{"compound": "ordered Cd₀.₆Zn₀.₄S₀.₆Se₀.₄", "space_group": "R3m", "method": "r2SCAN", "mean electron effective mass [m_e]": 0.14}
{"compound": "CuZnCdScS4", "space_group": "I-4", "method": "PBE", "mean electron effective mass [m_e]": 0.33}